Simulation summary

compound & system & theory & remark & ¹⁷O NMR quadrupolar coupling parameter C_Q [MHz] \\
\hline
amorphous InGaZnO4 (cooled at 3 K/ps) & O atom (bonded to 3 In and 1 Zn; 2.85 Å from the defect) at an O vacancy holding one H (charge +1; as H on metal; the missing O was bonded to 3 In; nearest metals In at 2.1 Å, In at 2.1 Å, In at 2.2 Å, Zn at 2.9 Å and Ga at 3.4 Å) & HSE06 on r2SCAN geometries & such values missed their lab check; a learned potential made the glass & -3.18 \\